Computed values

## chalcopyrite SnBeAs2
HSE06 results
computed E_gap: 1.34 eV

## nickel oxide (Ni7O8) (space group C2/m, No. 12)
r2SCAN+U results
computed minimum direct energy gap: 0.17 eV

## groutite (MnO2H)
r2SCAN+U results
net magnetization: 0.00 Bohr magnetons per atom

## SbO5P (space group C2/c, No. 15)
PBE results
ρ_calc: 4.26 g cm⁻³
E_hull (compound itself excluded from the hull): -74 meV per atom
cohesive energy (E_coh): 4.83 eV/atom

## lanthanum copper iron oxide (La2CuFeO6) (space group P21/c, No. 14)
r2SCAN+U results
formation energy from the elements: -2.60 eV/atom

## MnB2O4 (space group I-4)
r²SCAN results
volume: 8.7 Å³/atom

## CrRuF7 (space group P-1)
r2SCAN+U results
site magnetic moment (max.): 2.22 μ_B
magnetisation μ0M: 0.00 T
E(lowest non-FM order) − E(FM): -26 meV per magnetic atom

## strontium tantalum oxide (Sr4Ta2O9) (space group P321, No. 150)
r²SCAN results
formation energy from the elements: -3.26 eV/atom

## thallium lutetium mercury selenide (TlLuHgSe3) (space group Cmcm, No. 63)
HSE06 results
computed minimum direct energy gap: 2.22 eV

## niobium cobalt boride (Nb3CoB4) (space group Immm, No. 71)
PBE results
net magnetization: 0.00 Bohr magnetons per atom

## G-phase Ni16V6Si7
r2SCAN+rVV10 results
formation energy from the elements: -0.51 eV/atom

## WNCl2 (space group Cmcm, No. 63)
r2SCAN+U+rVV10 results
volume: 23.8 Å³/atom

## strontium copper oxide (SrCu3O4) (space group P4/mmm, No. 123)
r2SCAN+rVV10 results
remark: the magnetic order is undecided
net magnetization: 0.00 Bohr magnetons per atom

## strontium calcium bismuth nitride (SrCa2BiN) (space group P4/mmm, No. 123)
r²SCAN results
bulk modulus K: 55 GPa

## NaCa2Pd3As3 (space group P-6m2)
r²SCAN results
net magnetization: 0.00 Bohr magnetons per atom

## Na4P2S6 (space group C2/m, No. 12)
HSE06 results
formation energy from the elements: -0.94 eV/atom